Calculated properties

Formula, Space group, Case, Functional, Remark, E_surf [J m-2]
cubic MgRuIrSn, F-43m, "(110) slab, 6.7 Å thick film", SG4, doubtful: it includes the strain energy of another functional's geometry, 2.0
orthorhombic TiV5, Cmmm, "(100) slab, 8.6 Å thick film", HSE06, doubtful: it includes the strain energy of another functional's geometry, 2.4
orthorhombic LaAgZn2, Pnma, "(001) slab, 15.3 Å thick film", SevenNet-l3i5 (machine-learned potential), -, 0.5
orthorhombic NaCdAs, Pnma, "(001) slab, 8.0 Å thick film", HSE06, doubtful: it includes the strain energy of another functional's geometry, 0.5
monoclinic yttrium disulfide, P2_1/c, "(001) slab, 3.9 Å thick film", r2SCAN, -, 0.4
Sr2ScO3F, P4/nmm, "(100) surface, 4.0 Å film", PBEsol, -, 0.7
hexagonal VIr3, P6_3/mmc, "(0001) slab, 4.3 Å thick film", MACE-MPA-0 (machine-learned potential), -, 2.6
α-PbO2-type magnesium fluoride, -, "(010) slab, 11.1 Å thick film", HSE06, -, 0.8
tetragonal ScHfZn2, P4/mmm, "(110) slab, 6.9 Å thick film", r²SCAN+SOC, doubtful: it includes the strain energy of another functional's geometry, 1.6
tetragonal Rh4Co, I4/m, "(110) slab, 4.2 Å thick film", vdW-DF-C09, doubtful: it includes the strain energy of another functional's geometry, 3.3
trigonal Rb2AgRhCl6, P-3m1, "(11-20) slab, 10.4 Å thick film", PBEsol, doubtful: this method may have relaxed the cell to another structure than the given one, 0.2
tetragonal Ta3WMo2, P4/mmm, "(110) slab, 9.0 Å thick film", r²SCAN+rVV10, -, 3.3